- C15H12CuIN2O in P-1, No. 2: r²SCAN+rVV10 volume 11 A^3/atom
- Rb2Pd2US4 in C2/m, No. 12: DFT-r2SCAN size of the spin moment per uranium atom with spin-orbit interaction included 1.22 μ_B
- Ca8Y in I4/mmm, No. 139: DFT-r2SCAN logarithmic volume derivative of the magnetic moment 0.06, modulus of hydrostatic compression 19.9 GPa
- CaLaAu2Sb2 in P63/mmc, No. 194: r²SCAN+rVV10 antimony 5s occupation number per atom 1.7, antimony 5s band centre (filled states only, Fermi level at zero) -9.66 eV, antimony 5p occupation number per atom 4.1, antimony 5p band centre (filled states only, Fermi level at zero) -2.81 eV
- YScSeS in R3m, No. 160: DFT-r2SCAN ε_2^inter(3 eV) 3.4, ε_2^inter(5 eV) 5.9
- Ag4Ge2Te5 in R-3m: r²SCAN+rVV10 ε_2^inter(3 eV) 15, ε_2^inter(5 eV) 5.0
- CaTi2O5 in Pmmn: r²SCAN shifted to the HSE06 gap a-axis refractive index at 589 nm 1.96, refractive index n_b at 589 nm 1.99, c-axis refractive index at 589 nm 2.09
- C7H14ClNO2 in P21/m, No. 11: r²SCAN+rVV10 average Bader volume of C 7.4 Å3, average Bader volume of H 5.1 Å3, average Bader volume of O 17.9 Å3, average Bader volume of N 11.8 Å3, average Bader volume of Cl 34.0 Å3